Calculated properties

formula	symmetry	system	functional	remark	result
tantalum arsenide (TaAs)	I41md, no. 109	self-supporting film (orientation (001), thickness 0.59 nm), thickness: 4 atomic layers, termination: asymmetric (Ta on top), adsorbate: F (ordered, top side only), coverage: 8.4 atoms/nm²	PBEsol on rescaled r2SCAN geometries	not checked against measurements	adsorption energy per F atom (against ½ F2, negative if bound, without zero-point energy) -4.98 eV
the reaction CO2* → CO* + O* on Al-terminated D023-ZrAl3(110)	-	-	optB88-vdW//rev-vdW-DF2	the same calculation in rev-vdW-DF2 missed its lab check	activation barrier from the adsorbed reactant 0.14 eV; energy of the transition state relative to the gas-phase reactant -0.93 eV